First-principles data

* Σ5 (210) symmetric tilt grain boundary about the [001] axis in L12 Al3Sc, with Ta substituting for Al, 2.68 solutes per nm² of boundary: LAK + Landauer transport (remark: the same calculation in r2SCAN missed its lab check on pure metals' clean boundaries; may not be converged) specific resistance added to the clean boundary's 1.13 fΩ m², specific resistance 2.69 fΩ m², mean electron reflection probability 60.7 %, Landauer conductance per area 0.2255 ×10¹⁵ S/m²